First-principles data

Formula, Case, Theory, Remark, Thermochemical onset at 0 K [eV]
reaction NiCl₂(py)(g) + e⁻ → NiCl₂⁻(g) + C5H5N(g), py: pyridine, ωB97M-V//ωB97X-D3(BJ), not checked against measurements, -1.57
gas-phase ion-pair dissociation e⁻ + NbF₂Cl₂ → NbFCl₂⁺ + F⁻ + e⁻, -, PBE0-D3(BJ)//ωB97X-D3(BJ), not checked against measurements, 10.45
gas-phase dissociative ionization e⁻ + P(NMe2)3 → P(NMe2)2 + NMe2⁺ + 2 e⁻, -, B2GP-PLYP-D3(BJ)//ωB97X-D3(BJ), "not checked against measurements; a ground state's spin is unsure; the ion is taken intact, though it has a lower isomer", 11.72
dissociative electron capture by gaseous IrOBr to give IrBr + O⁻, -, r2SCAN-D4//ωB97X-D3(BJ), not checked against measurements, 3.98
the gas-phase dissociative electron attachment e⁻ + ReOCl3 → ReOCl2 + Cl⁻, -, ωB97M-V//ωB97X-D3(BJ), not checked against measurements, -0.56
gas-phase dissociative ionization e⁻ + TeCl(OEt) → Te(OEt) + Cl⁺ + 2 e⁻, -, ωB97M-V//ωB97X-D3(BJ), not checked against measurements, 15.72
the gas-phase dissociative ionization e⁻ + NbO(OH)3 → Nb(OH)3⁺ + O + 2 e⁻, -, PBE0-D3(BJ)//ωB97X-D3(BJ), not checked against measurements, 13.98
gas-phase dissociative ionization e⁻ + InMe2(nPr) → InMe2⁺ + nPr + 2 e⁻, -, PBE0-D3(BJ)//ωB97X-D3(BJ), not checked against measurements, 8.21
the gas-phase dissociative electron attachment e⁻ + GeBr2I2 → GeBr2I⁻ + I, -, CCSD(T)//ωB97X-D3(BJ), not checked against measurements, -1.47
the gas-phase dissociative electron attachment e⁻ + HfI(NMe2)3 → HfI(NMe2)2 + NMe2⁻, -, B2GP-PLYP-D3(BJ)//ωB97X-D3(BJ), not checked against measurements, 3.93
dissociative electron capture by gaseous ZrOBr₂ to give ZrBr₂ + O⁻, -, ωB97M-V//ωB97X-D3(BJ), not checked against measurements, 6.09
gas-phase dissociative electron attachment e⁻ + SnH2(tBu) → SnH(tBu)⁻ + H, -, ωB97M-V//ωB97X-D3(BJ), not checked against measurements, 0.98